Simulation summary

We ran PBE on a (100)-oriented Hf1 N4 Nb3 surface in Imm2 (4.5-Å-thick slab) and found that its average DOS within approximately ±0.2 eV of the Fermi level is 0.693 states/eV per atom.

When a 2D sheet of Mo1 Nb1 Se4 in Cm (2 ML) is calculated with LDA, the average DOS within approximately ±0.2 eV of the Fermi level is 0.657 states/eV per atom.

When a (100) surface slab of As1 La1 Mn1 (≈8-Å-thick layer with the outermost La substituted by Y, indices in the ordered crystal's lattice basis) is calculated with PBEsol, the average DOS within approximately ±0.2 eV of the Fermi level is 0.892 states/eV per atom, the degree of spin polarisation around EF is -21.81 % and the highest spin magnetic moment among all atomic sites is 1.672 μ_B.

When a (010)-oriented Ge1 Si3 W2 surface in Amm2 (6.9-Å-thick slab) is calculated with PBEsol (remark: doubtful), the average DOS within approximately ±0.2 eV of the Fermi level is 0.647 states/eV per atom.

We ran PBEsol on a (100)-oriented As2 Ru2 Sr1 surface in I4/mmm (6.2-Å-thick slab) and found that its average DOS within approximately ±0.2 eV of the Fermi level is 0.593 states/eV per atom.

When a (101)-oriented In2 Zn1 surface in I4/mcm (4.3-Å-thick slab) is calculated with LDA, the average DOS within approximately ±0.2 eV of the Fermi level is 0.610 states/eV per atom.

When a (101̄0)-oriented NiAs-type SnCu surface in P6₃/mmc (14.3-Å-thick slab) is calculated with LDA (remark: doubtful), the average DOS within approximately ±0.2 eV of the Fermi level is 0.352 states/eV per atom.

When α-Sn in Fd-3m is calculated with LDA (remark: doubtful), the average DOS within approximately ±0.2 eV of the Fermi level is 0.054 states/eV per atom.

We ran PBEsol on a (110)-oriented CsCl-type HfRu surface (13.6-Å-thick slab) and found that its average DOS within approximately ±0.2 eV of the Fermi level is 0.536 states/eV per atom.

We ran r2SCAN on a (110)-oriented Pt1 Ru2 surface in C2/m (7.8-Å-thick slab) and found that its average DOS within approximately ±0.2 eV of the Fermi level is 1.370 states/eV per atom.

We ran PBE on the (110) surface of Heusler FeCo2Ge in Fm-3m (8.1 Å film) (remark: doubtful) and found that its average DOS within approximately ±0.2 eV of the Fermi level is 0.536 states/eV per atom.

We ran rev-vdW-DF2 on a 2D sheet of Br2 Cr2 I1 Sb1 in Pmm2 (2 ML) (remark: doubtful) and found that its average DOS within approximately ±0.2 eV of the Fermi level is 0.581 states/eV per atom.

We ran PBE on the (110) surface of ScPdZnAl in F-43m (6.8 Å film) and found that its average DOS within approximately ±0.2 eV of the Fermi level is 0.642 states/eV per atom.

When MgIr2Si in Fm-3m is calculated with LDA, the average DOS within approximately ±0.2 eV of the Fermi level is 0.420 states/eV per atom and the average band velocity magnitude at EF is 3.156 10⁵ m/s.

We ran r2SCAN on the (110) surface of B2 TiRu in Pm-3m (13.1 Å film) and found that its average DOS within approximately ±0.2 eV of the Fermi level is 0.575 states/eV per atom.

We ran PBEsol on a (100)-oriented Ca3 Hg2 surface in P4/mbm (16.7-Å-thick slab) and found that its average DOS within approximately ±0.2 eV of the Fermi level is 0.711 states/eV per atom.

We ran PW91 on the (110) surface of TaNbC2 in P4/mmm (8.9 Å film) and found that its average DOS within approximately ±0.2 eV of the Fermi level is 0.380 states/eV per atom.

When Ni1 Si2 in Fm3̄m is calculated with PBE, the average DOS within approximately ±0.2 eV of the Fermi level is 0.304 states/eV per atom and the average band velocity magnitude at EF is 6.868 10⁵ m/s.

We ran optB86b-vdW on a (110)-oriented B2 AuMg surface (4.6-Å-thick slab) and found that its average DOS within approximately ±0.2 eV of the Fermi level is 0.527 states/eV per atom.

We ran PBEsol on a (112̄0)-oriented alpha-MoB₂ surface in P6/mmm (7.5-Å-thick slab) and found that its average DOS within approximately ±0.2 eV of the Fermi level is 0.654 states/eV per atom.

We ran PBE on a (0001)-oriented Mo3 Sn1 surface in P6₃/mmc (4.7-Å-thick slab) and found that its average DOS within approximately ±0.2 eV of the Fermi level is 0.787 states/eV per atom.

When a (110) film of NaBi (about 12 Å thick ({100} on the underlying cubic axes), with Ag for the outermost Na) is calculated with PBE+rVV10L (remark: doubtful), the average DOS within approximately ±0.2 eV of the Fermi level is 0.567 states/eV per atom.

When the (100) surface of WGeSi in I4mm (9.8 Å film) is calculated with PBEsol, the average DOS within approximately ±0.2 eV of the Fermi level is 0.554 states/eV per atom.

When a (010) surface slab of Re1 Ti1 (thickness ≈ 9 Å, indexed as {110} in the underlying cubic cell) is calculated with WC, the average DOS within approximately ±0.2 eV of the Fermi level is 1.190 states/eV per atom.